bare Ru(0001) surface, C atom (bonded to 3 H and S) of intact adsorbed MeSO3H, areal coverage of 0.99 per square nanometer; r²SCAN ΔSCF on r²SCAN+rVV10 geometries (remark: its lab check passed, but had no case like this; at best metastable, as a reacted form is lower; the hole is probably overscreened in this small cell; a charge-transfer final state, so the main line may lie higher); core-level C 1s binding energy (from the Fermi level, calibrated to one measured line) 287.02 eV
OH/H-terminated Si(100)-(2×1) (one of each per dimer, all OH on the same side of the dimer row), C atom (in C4F5; bonded to 2 C, and to Si of the surface) of reacted hexafluorobutadiene (split into C4F5 (on Si) and F (on Si)), areal coverage of 0.85 per square nanometer; PBEsol ΔSCF on r²SCAN+rVV10 geometries (remark: its lab check passed, but had no case like this; other products may be lower); core-level C 1s binding energy (from the vacuum level of the adsorbate-free surface, calibrated to one measured line) 289.42 eV
(-111)-oriented monoclinic HfO2 after surface hydroxylation (2.3 × 10¹⁴ terminal and 2.3 × 10¹⁴ bridging OH groups/cm²), C atom (in C5H6HfO; bonded to H, 2 C and Hf; one of 5 alike) of the adsorbed product of the step (O)2Hf(C5H5)(NMe2)* + H2O → (O)2Hf(C5H5)(OH)* + HNMe2 (earlier: HfCp(NMe2)3 binds at O-H and loses NMe2 as HNMe2, then the grafted group loses NMe2 as HNMe2 to another O-H), areal coverage of 0.76 per square nanometer; HSE06 ΔSCF on r²SCAN+rVV10 geometries (remark: its lab check passed, but had no case like this; the product may have lower forms); core-level C 1s binding energy (from the vacuum level of the adsorbate-free surface, calibrated to one measured line) 289.85 eV
Al(N(CH3)2)2Cl/CoAl(110) (Al/Co termination); detailed balance with unit sticking on RPBE//rev-vdW-DF2 (remark: the same calculation in rev-vdW-DF2 missed its lab check on binding energies); log10 of the desorption rate constant in s⁻¹ (200 °C) 10.0; log10 of the desorption rate constant in s⁻¹ (300 °C) 11.6; log10 of the desorption rate constant in s⁻¹ (400 °C) 12.8
melt-quenched amorphous InGaZnO4 (quench rate 270 K/ps), O atom (bonded to 2 Ga and 1 Zn at 1.83 to 1.97 Å), quenched structure 4, no defects; LAK on r²SCAN geometries (remark: such values missed their lab check; a learned potential made the glass); quadrupole coupling C_Q of ¹⁷O 5.60 MHz
gas-phase reaction Sb(NMe2)3 + HF → SbF(NMe2)2 + HNMe2; transition-state theory on ωB97M(2)//PBE0-D3(BJ) (remark: not checked against measurements; the reactants first form a complex; the barrier from the reactants' complex may be much higher); log10 of the rate per molecule in s⁻¹ under 100 Pa of the co-reactant (200 °C) 6.7; log10 of the rate per molecule in s⁻¹ under 100 Pa of the co-reactant (300 °C) 5.9; log10 of the rate per molecule in s⁻¹ under 100 Pa of the co-reactant (400 °C) 5.5
SiClI3* ⟶ SiClI2* + I* at the Ni-terminated (100) facet of δ-phase Ni2Si (lattice constants b < a < c); rev-vdW-DF2 (remark: this method missed its lab check; the saddle has no imaginary mode on a rigid slab; the barrier may be too low, as DFT didn't follow the whole path; the saddle is mainly another motion than the bond's breaking); activation barrier from the adsorbed reactant 0.04 eV; energy of the transition state relative to the gas-phase reactant -1.86 eV
H-transfer step from adsorbed CCCH2O to the Cu(111) surface, CCCH2O* → CCCHO* + H*; RPBE//rev-vdW-DF2 (remark: not checked against measurements); reaction energy (each species adsorbed separately) 0.12 eV